Computed values

[SevenNet-l3i5 (machine-learned potential)] Hf3BSe3 (space group P2_1/m): Voigt–Reuss–Hill shear modulus = 45.73 GPa, Young's modulus (Voigt–Reuss–Hill average) = 115.3 GPa, Voigt-Reuss-Hill Poisson ratio ν_VRH = 0.261, vL (polycrystal) = 3.902 km/s, polycrystalline shear wave velocity = 2.221 km/s, ΘD (elastic) = 270.6 K
[r2SCAN meta-GGA] IrFeLaSi2 (space group I-4m2), (100) slab, 10.2-Å-thick slab (remark: doubtful): mean NN distance = 2.488 Å, distance between the top and bottom atomic planes of the slab = 8.546 Å, minimum interatomic distance = 2.298 Å
[PET-OMat-S (machine-learned potential)] Pt2S2SeTe (space group Cm), Pt-site Bi (next to 1 S, 2 Se and 3 Te), sublattice concentration 1/12 (remark: doubtful: it includes the strain energy of another functional's geometry): substitutional energy = 1.49 eV
[WC] LaYCo2 (space group Amm2), (010) surface, 8.0 Å film: density of states within about 0.2 eV of the Fermi energy = 1.000 states/eV per atom